Formula; Symmetry; Theory; Position of the reflectivity dip [nm]; Reflectivity at the dip wavelength [%]
Ni-Ru-Al compound Ni4RuAl5; P4/mmm; r2SCAN meta-GGA; 600; 44
Ca-Sc-Zr-Ir compound CaScZrIr2; I-4m2; r2SCAN meta-GGA; 400; 39
EuZnPH; P6_3mc; r2SCAN meta-GGA; 690; 23
Ca2Ni4SiP3; P4mm; r2SCAN meta-GGA; 530; 35
Sc-Ir-Pt compound Sc6IrPt5; Cmmm; r2SCAN meta-GGA; 460; 19
Hf-Rh-Al compound Hf2Rh3Al; P-3m1; r2SCAN meta-GGA; 520; 38
Hf-Ni-Sn compound HfNi6Sn; P4/mmm; r2SCAN meta-GGA; 410; 46
Zr6CON2; R3; r2SCAN meta-GGA; 430; 38
ReGa3; P42/mnm; r2SCAN meta-GGA; 550; 37
Cu-Al compound Cu2Al; Cmcm; r2SCAN meta-GGA; 620; 42
Hf-Sn compound Hf5Sn4; P6_3/mcm; r2SCAN meta-GGA; 480; 45
Sr-Ag-Ga compound Sr2Ag6Ga3; R-3c; r2SCAN meta-GGA; 420; 55